Computed values

rock-salt NbC (Fm-3m), +2.25% biaxial strain in the (001) plane | PET-OMat-S (machine-learned potential) | minimum optical phonon frequency ω_min at the Γ point (imaginary modes negative) 413.6 1/cm
Ca3CdF8 (Pm-3m) | GGA-PBE | minimum optical phonon frequency ω_min at the Γ point (imaginary modes negative) 44.62 1/cm | one-third of the trace of the high-frequency dielectric tensor 2.374 | long-wavelength index of refraction (isotropic average) 1.541 | birefringence n∥ − n⊥ relative to the optic axis 0.000
ordered Ga₀.₇₅Al₀.₂₅As (#115), +1% (001) biaxial strain | GFN1-xTB (tight binding) | minimum optical phonon frequency ω_min at the Γ point (imaginary modes negative) 55.76 1/cm
TiO2 (P42/nmc), on the lattice of HfO2 | GGA-PBE | minimum optical phonon frequency ω_min at the Γ point (imaginary modes negative) -135.6 1/cm | one-third of the trace of the high-frequency dielectric tensor 8.743 | long-wavelength index of refraction (isotropic average) 2.957 | birefringence n∥ − n⊥ relative to the optic axis -0.613 [experimental value: unstrained TiO2 (anatase, I41/amd): refractive index 2.55 (visible); unstrained TiO2 (rutile, P42/mnm): electronic permittivity 7.37 (weighted mean over directions), size of the birefringence 0.287 (at 589 nm)]
IrSbTe (Pca21) | PET-OMat-S+D3(BJ) (machine-learned potential) | minimum optical phonon frequency ω_min at the Γ point (imaginary modes negative) 91.20 1/cm
gamma-Si₃N₄ (#227) | GGA-PBE | minimum optical phonon frequency ω_min at the Γ point (imaginary modes negative) 304.6 1/cm | one-third of the trace of the high-frequency dielectric tensor 5.294 [experimental value: Si3N4 (amorphous): electronic permittivity 3.8]
Rb2VNbO6 (Fm-3m) | PET-OMAD-S (machine-learned potential) | minimum optical phonon frequency ω_min at the Γ point (imaginary modes negative) -335.6 1/cm
NbSrAsO₆ (#149) | MACE-MPA-0 (machine-learned potential) | minimum optical phonon frequency ω_min at the Γ point (imaginary modes negative) 69.59 1/cm